We ran HSE06 hybrid DFT on a (111) thin film of YbIn3 (t ≈ 8 Å, outermost In atoms replaced with Ga) and found that its calculated band gap is 0.00 eV. When a neutral indium antisite on the zirconium site (In_Zr) in Sc5ZrIn4 [P4/mmm] (40-atom supercell, elemental reference states) is calculated with DFT (PBEsol), the defect formation energy is -0.71 eV.